Hf2AgZn2 (P4/mbm, no. 127), neutral missing Ag atom (v(Ag)), 30 atoms per supercell, pure elements as reference; r2SCAN; formation energy 2.22 eV
PbSn2HgTe4 (P2/m, no. 10), neutral antisite Pb on the Hg sublattice (Pb(Hg)), 32 atoms per supercell, pure elements as reference; MACE-MPA-0 (machine-learned potential); formation energy -0.76 eV
Ag3Cu2Al3 (P3m1, no. 156), neutral antisite Al on the Cu sublattice (Al(Cu)) (next to 3 Al and 9 Cu), 32 atoms per supercell, pure elements as reference; rMS-RPBEl (remark: doubtful: it includes the strain energy of another functional's geometry); formation energy -0.29 eV
Nb3Pd (Pm-3n, no. 223), neutral missing Nb atom (v(Nb)), 32-atom supercell, Nb-rich conditions; r2SCAN+SOC (remark: doubtful: it includes the strain energy of another functional's geometry); formation energy 2.47 eV
Hf2TaPt9 (P4/mmm, no. 123), neutral missing Pt atom (v(Pt)) (site 2 of 4), 24 atoms per supercell, pure elements as reference; r2SCAN; formation energy 1.91 eV
HgZn3SeTe3 (Amm2, no. 38), neutral missing Zn atom (v(Zn)) (next to 2 Se and 2 Te), 32 atoms per supercell, pure elements as reference; HSE06 (remark: doubtful: it includes the strain energy of another functional's geometry); formation energy 2.64 eV
KTaS5 (P21/c), neutral S interstitial, 56-atom cell, from the pure elements; PET-MAD-S 1.6 (machine-learned potential); formation energy 0.66 eV
ZrAg2In (Fm-3m, no. 225), neutral missing In atom (v(In)), 32 atoms per supercell, pure elements as reference; r2SCAN (remark: doubtful); formation energy 1.74 eV
InBi3Te4 (I4/mmm, no. 139), neutral missing In atom (v(In)), 40 atoms per supercell, pure elements as reference; LDA (remark: doubtful: it includes the strain energy of another functional's geometry); formation energy 0.48 eV
quadruple perovskite LaFe4Cu3O12, neutral antisite La on the Cu sublattice (La(Cu)), 40 atoms per supercell, pure elements as reference; PBEsol (remark: doubtful); formation energy -4.98 eV
Mg2TiGa (P4/mmm, no. 123), neutral antisite Ga on the Mg sublattice (Ga(Mg)), 32 atoms per supercell, pure elements as reference; HSE06 (remark: doubtful: it includes the strain energy of another functional's geometry); formation energy -0.88 eV
Ga3Al2N2P3 (I-4m2), neutral Ga-on-Al antisite, 50-atom cell, from the pure elements; r2SCAN+D4; formation energy 1.02 eV